Calculated properties

gaseous HfCp2Me2, name: bis(cyclopentadienyl)dimethylhafnium
functional: binary-encounter-Bethe (BEB) theory on G0W0 levels//ωB97X-D3(BJ)
remark: not checked against measurements
electron-impact ionisation rate coefficient for Maxwellian electrons at kT = 2 eV: 1.6e-15 m³/s
electron-impact ionisation rate coefficient for Maxwellian electrons at kT = 3 eV: 1.1e-14 m³/s
electron-impact ionisation rate coefficient for Maxwellian electrons at kT = 5 eV: 5.9e-14 m³/s
electron-impact ionisation rate coefficient for Maxwellian electrons at kT = 10 eV: 2.8e-13 m³/s

antipolar HfO2 (Pbca) with Y at 12.5% of cation sites and 3.12% of O sites left vacant for charge compensation, dopants filling neighbouring cation planes sequentially, planes normal to c of the polar phase, relaxed lattice, Hf28Y4O62 simulation cell
functional: DFT (PBEsol)
remark: not checked against measurements; a more distorted form of the stress-free polar phase is lower
total energy relative to the ferroelectric orthorhombic phase (Pca21): -19.3 meV per formula unit

elementary step Si2H6* → SiH3SiH2* + H* on the Si termination of tetragonal WSi2(112) at 12.9 nm⁻² O precoverage, cell cross-section 1.24 nm^2
functional: rev-vdW-DF2
remark: this method missed its lab check on clean surfaces' barriers; the surface itself rearranges; may include a further rebuilding of the surface; it binds differently on the clean surface
ΔE_TS relative to the clean surface (gas-phase reference for both): 0.82 eV

amorphous ternary oxide containing gallium and zinc in a mole ratio of 1 to 5, Zn atom (bonded to 4 O; 3.99 Å from the defect) at an O vacancy (charge +2; the missing O was bonded to 1 Ga and 2 Zn; nearest metals Zn at 1.8 Å, Zn at 1.8 Å, Ga at 2.9 Å, Zn at 3.1 Å and Zn at 3.5 Å)
functional: HSE06 on r²SCAN geometries
remark: such values missed their lab check; a learned potential made the glass
⁶⁷Zn NMR quadrupolar coupling parameter C_Q: -27.5 MHz

α-aluminum oxide (space group R-3c, rhombohedral), C–Y complex (C_Al–Y_Al), charge state -1
functional: DFT (r2SCAN)
Bader charge of one O atom 2.9 Å from the defect center: -1.64 e
Bader charge of one Al atom 3.0 Å from the defect center: 2.51 e
Bader charge of one O atom 3.1 Å from the defect center: -1.67 e
Bader charge of one O atom 3.3 Å from the defect center: -1.61 e
average Bader charge of 2 O atoms 3.4 Å from the defect center: -1.65 e
Bader charge of one Al atom 3.4 Å from the defect center: 2.50 e

trinickel silicide (space group Pm-3m, cubic), one Cl atom captured by the Si monovacancy
functional: DFT (r2SCAN)
remark: not checked against measurements; the small cell strains the interstitial, raising its energy
base-10 logarithm of the number of vacancies per host atom needed to bind half of the chlorine atoms at 100 °C: -78.0
base-10 logarithm of the number of vacancies per host atom needed to bind half of the chlorine atoms at 400 °C: -43.3
base-10 logarithm of the number of vacancies per host atom needed to bind half of the chlorine atoms at 800 °C: -27.2

amorphous ternary oxide containing indium and gallium in a mole ratio of 1 to 5, In atom (bonded to 5 O; 3.48 Å from the defect) at an O vacancy (charge +2; the missing O was bonded to 3 Ga; nearest metals Ga at 2.2 Å, Ga at 2.6 Å, Ga at 2.9 Å, Ga at 3.1 Å and Ga at 3.1 Å)
functional: HSE06 on r²SCAN geometries
remark: such values missed their lab check, which had only other elements; a learned potential made the glass
C_Q(¹¹⁵In): 113 MHz

a-SiO2 (4.1 OH/nm²), reaction (O)2Zr(C5H5)(NMe2)* + H2O → (O)2Zr(C5H5)(OH)* + HNMe2 (co-reactant's ligand exchange; following O-H* + ZrCp(NMe2)3 → O-Zr(C5H5)(NMe2)2* + HNMe2 and then O-H* + O-Zr(C5H5)(NMe2)2* → (O)2Zr(C5H5)(NMe2)* + HNMe2; the grafted Zr is bonded to two O of the surface), slab area 1.45 nm² per cell
functional: HSE06-D3(BJ)//r²SCAN+rVV10 with a ωB97M-V cluster correction
remark: not checked against measurements; one patch of a glass that a learned potential made; the reference surface relaxed to a lower form
adsorption energy E_ads of the reactant (negative = exothermic): -0.64 eV
reaction energy from separated reactants to separated products: -0.37 eV
ΔE (separated reactants → adsorbed products, before desorption): -1.11 eV
desorption energy of the gas-phase product: 0.74 eV

hydrogen adatom on silicon-precovered iridium (211) (3.7 × 10¹⁴ Si atoms/cm²), cell cross-section 1.09 nm^2
functional: rev-vdW-DF2
nearest surface Ir distance from adsorbate H: 1.78 Å

In-Ga-Zn oxide (amorphous, 1:2:1 metal atomic ratio), In atom (bonded to 6 O; 3.64 Å from the defect) at interstitial H (charge -1; as a hydroxyl; nearest metals Ga at 2.5 Å, Ga at 2.5 Å, Ga at 2.8 Å, In at 2.8 Å and In at 3.0 Å)
functional: LAK on r²SCAN geometries
remark: such values missed their lab check, which had only other elements; a learned potential made the glass; it may ionize in a larger cell; metals trap two of the electrons, and in HSE06 such forms are almost never as stable as charge +1; includes a lasting rearrangement of the glass
C_Q(¹¹⁵In): 156 MHz

free-standing (011) slab of polar orthorhombic (Pca21) HfO2 with 8 cation layers, P along [001], double-sided H2O adsorption (3 per face) with 1 H⁺ removed at P+ and re-adsorbed at P−, all per 37 Å² cell
functional: one-shot HSE06 on r²SCAN+rVV10 orbitals and geometries
remark: not checked against measurements; the bare film is only metastable; some molecules are loosely bound and turn easily; sensitive to the arrangement of H
IE shift vs. bare film (from bulk E_v, avg. of both faces): 0.23 eV

diamond cubic Si (space group Fd-3m), Au on Si's site next to Ga on Si's site, charge +1, spin 1/2, about Cs symmetry, nucleus: Ga with 3 Si at 2.39 to 2.40 Å and 1 Au at 2.64 Å, part of the defect, 4.08 Å from the atom with the most spin
functional: hybrid DFT (HSE06)
remark: the isotropic part lacks core polarization
A_iso(⁶⁹Ga): -29.3 MHz
Ga-69 dipolar hyperfine constant A_dip (A∥ = A_iso + 2A_dip): 5.81 MHz

amorphous ternary oxide containing gallium and zinc in a mole ratio of 1 to 2, O atom (bonded to 3 Zn; 3.16 Å from the defect) at an O vacancy (charge 0; the missing O was bonded to 1 Ga and 3 Zn; nearest metals Zn at 1.5 Å, Ga at 1.7 Å, Zn at 2.2 Å, Zn at 2.2 Å and Zn at 3.3 Å)
functional: LAK on r²SCAN geometries
remark: such values missed their lab check; a learned potential made the glass
electric quadrupole coupling constant C_Q of the O-17 nucleus: 4.69 MHz

the aqueous cleavage of the Si-N bond of Si(NHSiH3)2(OH)-NHSiH3 (a cluster model of silicon nitride) by F⁻ with NH4⁺, 3 further explicit waters, etchant at 1 mol/L, its parts already together, associative path
functional: ωB97M-V/C-PCM//B3LYP-D4
remark: this method missed its lab check; the change with temperature is unreliable; ωB97M-V's Si-N barriers are far below those from measured etch rates
log10 of the Eyring rate constant per bond (s⁻¹) at 80 °C and 1 M preassociated etchant: 3.8

amorphous Al2O3 on amorphous SiO2, O atom (bonded to 3 Al at 1.83 to 1.86 Å; 2.4 Å from the defect's centre; 4.7 Å into the amorphous Al2O3 from the interface) at an O vacancy (charge 0; 3.7 Å into the amorphous Al2O3 from the interface) in a stack
functional: r²SCAN ΔSCF on HSE06 geometries
remark: atoms' shifts narrowly missed their lab check; one small model of the interface
ΔBE(O 1s) vs. the interior mean of defect-free amorphous Al2O3: -0.31 eV

clean Al(110) surface after addition of 1.1 O/nm², recoil ejection of Al from the surface, kick along the outward normal to Al, 6 Al-Al and 1 Al-O bonds to the surface, 0.43 Å below the highest atom, 0.90 nm² cell at 0 K
functional: RPBE on r²SCAN geometries
remark: the same calculation in r2SCAN missed its lab check on differences between elements' cohesive energies
E_removal (neutral Al to infinite separation, unrelaxed): 3.90 eV